Simulation summary

* In-Ga-Zn oxide (amorphous, 1:1:2 metal atomic ratio), O atom (bonded to 2 Ga and 1 Zn; 2.03 Å from the defect) at an O vacancy holding one H (charge -1; as H on metal; the missing O was bonded to 2 Ga and 1 Zn; nearest metals In at 1.8 Å, Zn at 2.1 Å, Ga at 2.7 Å, In at 3.0 Å and Ga at 3.1 Å): LAK on r2SCAN geometries (remark: such values missed their lab check; a learned potential made the glass; it may ionize in a larger cell; metals trap two of the electrons, and in HSE06 such forms are almost never as stable as charge +1) ¹⁷O quadrupolar coupling constant C_Q 3.85 MHz
* alpha-quartz SiO$_{2}$, F$_\text{i}$–Sn$_\text{Si}$ center, charge 0, spin 1/2, about C1 symmetry, nucleus: Sn with 4 O at 1.90 to 2.07 Å and 1 F at 2.02 Å, part of the defect, 2.07 Å from the atom with the most spin: r2SCAN on HSE06 geometries (remark: HSE06, which gave the structure, may spread the hole too far) site spin magnetisation (Voronoi-cell integration) -0.009 electrons
* 8-cation-layer α-Ga$_{2}$O$_{3}$(01$\bar{1}$2) slab (corundum, R$\bar{3}$c) in vacuum, planes indexed using lattice constants 5.0, 5.0, 13.4 Å, after adsorption of 1 HF on each face of the 27 Å² cell: one-shot HSE06 on r2SCAN+rVV10 orbitals and geometries (remark: not checked against measurements; sensitive to the arrangement of H; the k-mesh can miss a band edge) bulk-referenced electron affinity (average of the two surfaces) 4.81 eV
* NbBe2 (Fd-3m), r2SCAN structure: r²SCAN ⟨v$_{F}$⟩ 3.40 ×10⁵ m/s
* monoclinic HfO$_{2}$ (space group P21/c) with 6.25% Ce on the cation sublattice, the dopants stacked plane by plane in adjacent cation planes perpendicular to the c axis of the polar phase, fully relaxed Hf$_{30}$Ce$_{2}$O$_{64}$ supercell: HSE06 on r2SCAN+rVV10 geometries (remark: not checked against measurements) calculated bandgap energy (counting any defect levels) 3.99 eV
* clean Ru(0001), Cl atom (bonded to Ta, and to Ru of the surface; one of 2 alike) of intact adsorbed TaCl5, adsorption density 0.99 nm⁻²: RPBE ΔSCF on r2SCAN+rVV10 geometries (remark: not checked against measurements) Cl 2p3/2 BE shift (adsorbate-free surface's work function added, ref. Ta-bound Cl in TaCl$_{5}$ gas, 2.32 Å from its non-H neighbor) -1.52 eV
* exchange reaction SiH$_{2}$Cl$_{2}$(g) + BH$_{3}$(g) → SiH$_{3}$Cl(g) + BH$_{2}$Cl(g): ωB97X-D3(BJ) molar activation entropy from infinitely separated reactants along the singlet reaction path at 1 bar and 298 K -149.4 J/(mol K), ΔE$_{ZPE}$ (singlet TS minus separated reactants) 14.7 kJ mol⁻¹
* amorphous Si3N4 with 4.3 NH2 and 4.3 NH per nm², reaction N-H* + Hf(NMe2)4 → N-Hf(NMe2)3* + HNMe2 (Hf(NMe2)4 = tetrakis(dimethylamido)hafnium) at a full inhibitor layer of butyltrihydroxysilane (bound by Si(nBu)(OH)3 + NH2* → SiC4H11O3* + NH3; 3.4 per nm²), 1.16 nm² cell: r2SCAN+rVV10 (remark: not checked against measurements; from a constrained structure, not a true saddle; its edge-sharing tetrahedra may be unusually reactive; one patch of a glass that a learned potential made; the slab has a lower form) ΔE‡ relative to the separated reactants 5.96 eV, transition-state energy relative to the adsorbed state 6.76 eV, ΔE$_{TS}$ = E$_{TS}$(with inhibitor) − E$_{TS}$(without inhibitor), best site on each surface 6.87 eV
* HfI$_{4}$/Cu$_{2}$O(111) adsorption system with a bare substrate, coverage 0.81 per nm², reacted: CuHfI4 (with Cu from the surface, on Cu and O): r2SCAN+rVV10 (remark: not checked against measurements; the surface is metastable, as it has a lower form; other products may be lower) reaction energy for chemisorption from the gas, with reaction at the surface (negative = exothermic) -5.32 eV
* 4H-SiC (P6$_{3}$mc), point defect Ru$_\text{Si}$, polytype 4H, site Si_h, defect charge q = 0, defect conc. 1E20/cm3, directional avg.: PBEsol (partly with r2SCAN force constants) + T-matrix and Boltzmann transport (remark: the same calculation in r2SCAN missed its lab check; from a small supercell, whose images affect the defect strongly) κ$_{ph}$ at T = 200 K 252 W/m-K, κ$_{ph}$ at T = 400 K 123 W/m-K, κ$_{ph}$ at T = 600 K 85.4 W/m-K
* aqueous cleavage of the B-N bond of B(OH)2-NHB(NH2)2 (a cluster model of boron nitride) by water (helped by H3PO4), plus 3 explicit H2O, etchant conc. 1 M, proceeding associatively: B3LYP-D4/C-PCM (remark: this method missed its lab check) Gibbs free energy at 25 °C of the upper point relative to the lower point (points taken from the ωB97M-V barrier) 50.3 kJ mol⁻¹
* breakdown of Al(CH$_{3}$)$_{3}$ already adsorbed on Al/Co-terminated CoAl(110) into Al(CH$_{3}$)$_{2}$* and CH$_{3}$*: harmonic transition-state theory on RPBE//rev-vdW-DF2 (remark: it probably has a faster way to split; DFT didn't follow the whole path) log10(k$_{1}$/s⁻¹), forward step, T = 200 °C 11.5, log10(k$_{1}$/s⁻¹), forward step, T = 300 °C 11.7, log10(k$_{1}$/s⁻¹), forward step, T = 400 °C 11.8, log10(k$_{rev}$/s⁻¹) at 300 °C, per site at unit coverages 3.9, log10 of the reaction probability per incident gas molecule at 300 °C -5.9
* amorphous WO3 with 4.1 OH per nm² (a model of tungsten's native oxide), reaction O-H* + Ru(dmbd)(CO)3 → O-Ru(CO)3(dmbd·H)* (Ru(dmbd)(CO)3 = tricarbonyl(2,3-dimethylbutadiene)ruthenium), 1.46 nm² cell: optB88-vdW//r2SCAN+rVV10 (remark: r2SCAN+rVV10 missed its lab check on barriers; a lower path may exist; one patch of a glass that a learned potential made) transition-state energy relative to the adsorbed state 0.85 eV, ΔE‡ relative to the separated reactants -0.15 eV
* SiO2 on Si0.75Ge0.25(001) strained to Si, O atom (bonded to 2 Si at 1.63 to 1.64 Å with an angle of 146°; 2.6 Å from the defect's centre; 4.5 Å into the amorphous SiO2 from the interface) at an O vacancy (charge 0; 3.0 Å into the amorphous SiO2 from the interface) in a stack: PBEsol ΔSCF on HSE06 geometries (remark: atoms' shifts narrowly missed their lab check; one small model of the interface; the alloy is an ordered stand-in) E$_{B}$(O 1s, with defect) − E$_{B}$(O 1s, same atom without defect) -0.29 eV, initial-state O 1s binding energy shift relative to the same atom in the defect-free structure -0.04 eV, final-state (screening) contribution to the O 1s binding energy shift relative to the same atom in the defect-free structure -0.25 eV
* HfO$_{2}$ in the polar orthorhombic phase (space group Pca2_1, No. 29) with uncompensated V_O on 4.69% of O sites, cell and ions relaxed to zero stress, Hf$_{32}$O$_{61}$ cell, single-domain state, 1 along the long axis, 3 along P measured from the fluorite phase: r2SCAN+rVV10 (remark: not checked against measurements) piezoelectric stress constant e33 -1.80 C/m2, piezoelectric stress constant e31 -1.36 C/m2, piezoelectric stress constant e32 -1.42 C/m2, piezoelectric stress constant e15 -0.16 C/m2, piezoelectric stress constant e24 0.66 C/m2
* surface reaction TaI$_{5}$* + Al* → TaI$_{4}$* + AlI* on the Al-terminated Al$_{3}$Ta(110) surface: harmonic transition-state theory on rev-vdW-DF2 (remark: this method missed its lab check on barriers; close to its periodic image, so may depend on the cell's size) log10 k$_{fwd}$ (s⁻¹ per site, unit coverages) at 200 °C 12.4, log10 k$_{fwd}$ (s⁻¹ per site, unit coverages) at 300 °C 12.4, log10 k$_{fwd}$ (s⁻¹ per site, unit coverages) at 400 °C 12.3
* Sb on a Si site at the Σ5 (310)[001] symmetric tilt grain boundary of CaF2-type NiSi$_{2}$, 1 solute atom per 0.92 nm²: r²SCAN (remark: not checked against measurements; the fracture surfaces are metastable; the cut leaves faces that lie above the crystal's plain ones) Rice-Wang change in work of separation per solute atom, solute at its most stable site on either fracture surface (negative if embrittling) -1.81 eV, Δ(2γ_int), solute at its most stable site on either fracture surface -0.32 J/m2, surface segregation energy from a substitutional site in bulk NiSi$_{2}$, solute at its most stable site on either fracture surface (negative if bound) -3.07 eV
* CH3CH2CH2 adsorbed on Si-terminated IrSi(011) (axes b < a < c): rev-vdW-DF2 adsorbate net charge from Bader charge analysis -0.61 e, work function change upon adsorption at one adsorbate per 1.57 nm² -0.17 eV, highest harmonic wavenumber of the adsorbate 3005 1/cm
* the gas-phase silylation Ir(Me-amd)(CO)2 + SiH4 → Ir(SiH3)(CO)2 + HMe-amd, HMe-amd: N,N'-dimethylacetamidine, Me-amd: N,N'-dimethylacetamidinate: transition-state theory with Eckart tunneling on PW6B95-D3(BJ)//ωB97X-D3(BJ) (remark: not checked against measurements) log10 k at 100 °C (high-pressure limit, k in cm³ molecule⁻¹ s⁻¹) -22.8, log10 k at 200 °C (high-pressure limit, k in cm³ molecule⁻¹ s⁻¹) -20.8, log10 k at 300 °C (high-pressure limit, k in cm³ molecule⁻¹ s⁻¹) -19.5, log10 k at 400 °C (high-pressure limit, k in cm³ molecule⁻¹ s⁻¹) -18.5
* wet-etch step in which aqueous H$_{2}$O$_{2}$ breaks the Ge-O bond of the GeO$_{2}$ cluster model GeF$_{3}$-OGe(OH)$_{3}$ while keeping its own O-O bond, plus 3 explicit H2O, etchant conc. 1 M, proceeding associatively: r2SCAN-D4/SMD//B3LYP-D4 (remark: this method missed its lab check; in ωB97M-V/SMD it lies below a neighboring minimum, so is no barrier from that side) free energy of the hydrogen-transfer transition state TS2 with respect to the isolated reactants at 25 °C -24.1 kJ mol⁻¹, Gibbs free energy of the fourth transition state (H transfer) relative to the separated reactants at 25 °C -37.2 kJ mol⁻¹, free energy of the fifth transition state (hydrogen transfer) with respect to the isolated reactants at 25 °C -38.1 kJ mol⁻¹
* Si(001)-(2×1) surface terminated with hydrogen except at the reaction site, band of the antisymmetric deformation of CH3 bonded to Si (2 modes per cell) at the reacting site after the step SiH3CH3(g) → SiH2CH3* + H* (at the two atoms of one dimer (bare Ge and bare Ge)), A$_{cell}$ = 2.4 nm²: PBEsol (remark: not checked against measurements; the product may have lower forms) IR band intensity per simulation cell (electric field along the surface normal) 5.5 km/mol
* reaction Rh(acac)(cod)* → Rh(cyclo[CH2CH2CHCHCH2CHCHCH])(acac)* + H* on Rh(111) precovered with 10.2 H per nm², 1.57 nm² cell, acac: acetylacetonate, cod: 1,5-cyclooctadiene: optB88-vdW//rev-vdW-DF2 (remark: the same calculation in rev-vdW-DF2 missed its lab check on clean surfaces' barriers) forward activation barrier from the adsorbed reactant 1.05 eV
* a-InGaZnO$_{4}$ obtained at a quenching rate of 3 K ps⁻¹, O atom (bonded to 3 In and 1 Ga; to 2 In and 1 Ga without the defect; 2.48 Å from the defect) at interstitial H (charge -1; as a hydroxyl; nearest metals Ga at 2.4 Å, In at 2.7 Å, Ga at 2.7 Å, In at 2.9 Å and Ga at 3.2 Å): r²SCAN (remark: not checked against measurements; a learned potential made the glass; it may ionize in a larger cell; metals trap two of the electrons, and in HSE06 such forms are almost never as stable as charge +1; without the cell's charged background, about 0.2 eV higher per unit of positive charge; with the core hole its sign may differ) initial-state chemical shift of the O 1s binding energy from its mean in the defect-free film -0.41 eV, defect-induced initial-state shift in the O 1s binding energy of the same atom 0.00 eV
* HfZrO$_{4}$ (Pc), Si$_\text{Hf}$–Ga$_\text{Hf}$ center, defect with net charge -1 in the polar orthorhombic polymorph, (001) planes occupied alternately by hafnium and zirconium: r²SCAN (remark: such values missed their lab check, which had only other elements) initial-state Zr 3d core-level binding energy shift relative to the pristine crystal for an atom 3.0 Å from the defect center -0.02 eV, initial-state Hf 4f core-level binding energy shift relative to the pristine crystal for an atom 5.9 Å from the defect center -0.45 eV
* transition state in the aqueous cleavage of the Si-O bond of C6H18O3Si3 (SMILES C[Si]1(C)O[Si](C)(C)[O:2][Si:1](C)(C)O1, between its mapped atoms) by water, 3 further explicit waters, in pure water, direct path with no adduct; at this point: Si-O forms, Si-O breaks and 4 H transfers: B3LYP-D4/C-PCM length of the Si–O bond to the leaving group 1.956 Å, magnitude of the imaginary frequency ν‡ 518 1/cm, Si···O distance for the bond being formed 1.838 Å, angle between the incoming and leaving groups at the reaction center 170 °
* clean Cu(111), HfCl4 adsorbed on a full inhibitor layer of 1,3-dimethylimidazol-2-ylidene (bound by IMe → C5H7N2* + ½ H2; 3.4 per nm²), supercell area 1.48 nm², p$_{gas}$ = 10 Pa: transition-state theory on rev-vdW-DF2//r2SCAN+rVV10 (remark: not checked against measurements; the adsorbed precursor has a lower state, perhaps behind a barrier; with estimated vibrations) log10 of the equilibrium fractional coverage by the intact molecule at 250 °C, ignoring reactions -7.5
* reaction tmeda* → CH3N(CH2)CH2CH2N(CH3)CH3* + H* on Ni/Si-terminated NiSi(111), tmeda: tetramethylethylenediamine: rev-vdW-DF2 (remark: not checked against measurements) reaction energy for separately adsorbed reactants and products -0.37 eV
* bare C54-TiSi2(001), surface Ti atom (bonded to 8 Si, and to N of the adsorbate; 0.1 Å above the adsorbate-free surface's top heavy atom) beside intact adsorbed NMe3, coverage 0.64 per nm²: r2SCAN+rVV10 (remark: the thin slab distorts; the surface is metastable, as it has a lower form) shortest Ti-Si bond distance 2.61 Å, length of the longest titanium–silicon bond 2.95 Å, Ti–N(ads) bond length 2.40 Å
* thermal ALD of Ni2Si on Ni-terminated δ-Ni2Si(100) (axes b < a < c) from Ni(EtCp)2, then SiH2Cl2, doses: 10 Pa for 2 s then 100 Pa for 10 s, with 5 s purges: a mean-field microkinetic model on rev-vdW-DF2 (worse than guessing on published processes) (remark: this model missed its lab check; growth from the precursor alone may be false; the model has no sink for the precursor's carbon, so any that stays limits growth; some by-products' volatility is assumed; no growth of Ni2Si, with solid SiC favoured; that may be false, as this functional puts deposition too far uphill) net GPC (Ni, 100 °C) 0.042 atoms/nm², net GPC (Si, 100 °C) 0.082 atoms/nm²
* amorphous HfO$_{2}$ with 6.7×10¹⁴ OH/cm², reaction C3H9Si* + H2O → C3H10OSi + H* at a full inhibitor layer of chlorotrimethylsilane (bound by SiMe3Cl + H* → SiC3H9* + HCl; 2.5 per nm²), slab cell with a surface area of 1.19 nm²: r2SCAN+rVV10 (remark: one patch of a glass that a learned potential made) QTAIM charge of the reacting Si atom at the transition state 3.04 e, QTAIM charge of the reacting H atom at the transition state 0.63 e
* the reaction CH3N(C)CH2CN(CH2)CH3* + O* → CH3N(C)CH2CN(CH)CH3* + OH* on Ni(111): optB88-vdW//rev-vdW-DF2 (remark: the same calculation in rev-vdW-DF2 missed its lab check) ΔE‡ from the separately adsorbed reactants 1.37 eV
* Si dangling bond (backed by two Ge and one O) with added Br near the interface of HfO2/SiO2 on Si0.75Ge0.25(001) strained to Si, 0.4-Å depth in Si$_{0.75}$Ge$_{0.25}$ relative to interface 4, where the lower (001) face of Si$_{0.75}$Ge$_{0.25}$ meets SiO$_{2}$: r²SCAN (remark: one site in one model; the site was built around H, so may be tight; a lower structure may be missing; not checked against measurements) ΔE$_{rxn}$ for passivation at E$_{F}$ = (E$_{C}$ + E$_{V}$)/2 of Si$_{0.75}$Ge$_{0.25}$ (molecular Br$_{2}$ reservoir, negative = exothermic) -2.71 eV, passivation reaction energy (negative if exothermic) from HBr, releasing 1/2 H2 (Fermi level at mid-gap of Si0.75Ge0.25) -2.18 eV